{"compound": "carbon", "space_group": "#227", "system": "substitutional O paired with substitutional N, charge 0, spin 1/2, about Cs symmetry, nucleus: C with 4 C at 1.54 to 1.55 Å, 2.51 Å from the atom with the most spin, mean of 2 alike", "method": "PBEsol on HSE06 geometries", "A_iso(¹³C) [MHz]": 15.4, "b(¹³C) (where A∥ = a + 2b) [MHz]": 1.34, "spin density integrated over the atom's Voronoi cell [electrons]": 0.011}
{"compound": "4H-SiC", "space_group": "P63mc", "system": "Al on Si's site next to Si on C's site, 4H polytype, charge 0, spin 1/2, on the quasi-cubic site of C and the quasi-cubic site of Si, about C3v symmetry, nucleus: C with 4 Si at 1.87 to 1.89 Å, 5.86 Å from the atom with the most spin, mean of 6 alike", "method": "HSE06 hybrid DFT", "A_iso(¹³C) [MHz]": 2.05, "b(¹³C) (where A∥ = a + 2b) [MHz]": 0.53, "spin density integrated over the atom's Voronoi cell [electrons]": 0.004, "p-orbital spin population in the atom's PAW sphere [electrons]": 0.002}